* TaCu [Pm-3m]: ADP (force field) V/N 16 A^3/atom
* hexagonal Hf3YN4 [P6_3/mmc]: r²SCAN V/N 12 A^3/atom
* monoclinic Rh5Ge [C2/m], +3% (001) biaxial strain: r²SCAN longest Ge–X distance (X = first-shell neighbor) 2.785 Å, out-of-plane strain ε_⊥ for the (001) orientation -2.187 %
* CdCoF5 [Immm], spins ferromagnetic: HSE06 cell length a 3.826 Å, b 6.551 Å, length of lattice vector c 8.049 Å, crystal density 4.385 g/cm3, mean NN distance 1.931 Å
* cubic La2CaO4 [Fd-3m], lattice fixed to that of CaY2O4: CAM-B3LYP isotropic Poisson ratio (VRH) 0.450, longitudinal sound velocity v_l (polycrystalline) 6.113 km s⁻¹, S-wave velocity of the polycrystalline material 1.836 km s⁻¹, Debye temperature (elastic) 247.9 K
* tetragonal SnHf2 [I4/mmm], +3% biaxial strain in (001), no Poisson relaxation: r²SCAN average Fermi velocity 3.573 10⁵ m/s, strain energy E_s 31.78 meV atom⁻¹, average in-plane stress (σ_xx + σ_yy)/2 (tensile > 0) 7.300 GPa
* tetragonal CuPd2Fe [I4/mmm], moments aligned ↑↑↓↓: PBEsol total magnetic moment per atom 0.0 Bohr magnetons per atom
* AlTa2W8 [C2/m]: SOGGA11 (remark: doubtful: it includes the strain energy of another functional's geometry) ΔH_f 0.0 eV per atom
* rhombohedral Hg3MgS4 [R3m], +1% axial strain in the [1-100] direction: MACE-MPA-0 (machine-learned potential) V/N 26 A^3/atom
* monoclinic C5H5ClIAs [P2_1/m]: r2SCAN+D3(BJ) V/N 17 A^3/atom
* Co3CuSe4S4 [C2/m]: PBEsol V/N 16 A^3/atom
* triclinic C10H8Cl2CuI2N2 [P-1]: rVV10 ΔH_f -0.2 eV per atom